Calculated properties

Crystal	Symmetry	System	Method	E_form [eV]
alpha-Ti	P6_3/mmc, #194	neutral H at an interstitial site (H_i), 36-atom cell, from the pure elements	PET-OMat-S (machine-learned potential)	-0.52